- (110) intermetallic NbV₅W₄ surface (space group No. 123), 8.6-Å-thick slab: MS-B86bl vacuum work function 4.64 eV
- (100) intermetallic LaIn₆ surface (space group No. 125), 9.8-Å-thick slab: r2SCAN vacuum work function 3.83 eV
- Pd4Au5, (001) film, about 12 Å thick ({100} on the underlying cubic axes): r2SCAN vacuum work function 5.16 eV
- Fe2CoAl (space group F-43m), (110) surface, 6.0 Å film: HISS (remark: doubtful: the cells may be in different spin or electronic states, so their differences needn't come from the stated change) vacuum work function 4.74 eV
- Pd5Ag3 (space group Fmmm), (110) surface, 4.5 Å film: PBEsol vacuum work function 5.14 eV
- zirconium niobium aluminum carbide (Zr₃NbAl₂C₂) (space group No. 156), (112̄0) slab, 8.1-Å-thick slab: EV93 vacuum work function 2.66 eV
- (101̄0) intermetallic Ba₂MgSn₆ surface (space group No. 164), 18.0-Å-thick slab: HISS vacuum work function 2.89 eV
- Fe2Ir3 (space group R-3m), (0001) surface, 10.6 Å film: PBEsol vacuum work function 5.40 eV
- gold tin phosphide (AuSn₅P₄) (space group No. 139), (001) slab, 13.8-Å-thick slab: PBEsol vacuum work function 4.09 eV
- (111) CmO₂ surface (space group No. 225), 9.3-Å-thick slab: LDA+U (remark: doubtful) vacuum work function 6.06 eV
- Sc2Co3Al (space group P63/mmc), (10-10) surface, 8.7 Å film: HSE06 (remark: doubtful) vacuum work function 3.29 eV
- (101) intermetallic MgLa₂Cu₂ surface (space group No. 127), 5.2-Å-thick slab: vdW-DF-C09 vacuum work function 2.02 eV
- barium lanthanum palladium antimonide (BaLaPd₂Sb₂) (space group No. 164), (112̄0) slab, 9.1-Å-thick slab: PBEsol vacuum work function 3.50 eV
- yttrium scandium germanide (Y₂ScGe₂) (space group No. 127), (101) slab, 9.1-Å-thick slab: HSE06 vacuum work function 3.29 eV
- (100) LaIr₂GeP surface (space group No. 129), 6.2-Å-thick slab: r2SCAN vacuum work function 3.96 eV
- (0001) intermetallic Ru₂Co surface (space group No. 164), 12.6-Å-thick slab: LDA (remark: doubtful) vacuum work function 5.59 eV
- (101̄0) intermetallic Zr₃IrRh₂Zn₃ surface (space group No. 189), 6.3-Å-thick slab: r2SCAN vacuum work function 3.82 eV
- tantalum niobium germanide (TaNbGe) (space group No. 62), (001) slab, 4.2-Å-thick slab: PBEsol vacuum work function 4.49 eV
- (100) intermetallic V₃W₂Mo₃ surface (space group No. 71), 6.1-Å-thick slab: HSE06 vacuum work function 4.12 eV
- (0001) intermetallic Fe₂Ni₇ surface (space group No. 162), 6.0-Å-thick slab: HSE06 vacuum work function 4.09 eV
- niobium cobalt germanide (NbCoGe) (space group No. 62), (001) slab, 14.2-Å-thick slab: r2SCAN+rVV10+SOC vacuum work function 4.13 eV
- (110) intermetallic HfVAu₄ surface (space group No. 123), 7.4-Å-thick slab: HSE06 (remark: doubtful) vacuum work function 4.50 eV
- (101̄0) YPo surface (space group No. 225), 6.3-Å-thick slab: PBEsol vacuum work function 3.36 eV
- (001) Hf₂ZrCN₂ surface (space group No. 71), 9.7-Å-thick slab: PBEsol vacuum work function 3.01 eV
- (100) Hf₆CN₅ surface (space group No. 12), 6.8-Å-thick slab: r2SCAN (remark: doubtful) vacuum work function 2.02 eV
- SrMg4 (space group I4/m), (101) surface, 12.8 Å film: vdW-DF-cx vacuum work function 2.78 eV
- PrRh2Si2 (space group I4/mmm), (100) surface, 6.1 Å film: PBEsol vacuum work function 3.96 eV
- Sc2VC2 (space group C2/c), (110) surface, 9.1 Å film: OFR2 vacuum work function 2.67 eV
- yttrium copper silicide (Y₃Cu₄Si₂) (space group No. 12), (001) slab, 7.7-Å-thick slab: HISS vacuum work function 3.46 eV
- palladium aluminum antimonide (Pd₈Al₂Sb) (space group No. 12), (100) slab, 19.8-Å-thick slab: r2SCAN vacuum work function 4.55 eV
- (110) intermetallic CuInSn₂ surface (space group No. 123), 4.5-Å-thick slab: PBEsol vacuum work function 4.44 eV
- (101̄0) intermetallic BaIrRh₂In₄ surface (space group No. 166), 3.9-Å-thick slab: PBEsol vacuum work function 3.82 eV